Simulation summary

DD-RSH-CAM predicts that Gd on Al's site in GaAlSb2 (space group P-4m2) (an ordered alloy) has a distance between Gd and its nearest neighbor Sb in the 0 charge state of 2.94 Å and a displacement of Gd from the lattice site in charge state 0 of 2.26 Å.